DFT results

OBO_ads on molybdenum (110) | rev-vdW-DF2 | shortest bond from adsorbate O to surface Mo: 2.19 Å | shortest bond from adsorbate B to surface Mo: 2.22 Å | longest O-B bond length within the adsorbate: 1.36 Å
iPrOH adsorbed on bare β-Mo2N(001), coverage 0.69 per nm², intact | vdW-DF2 (remark: the surface is metastable, as it has a lower form) | shortest bond from adsorbate O to surface Mo: 2.35 Å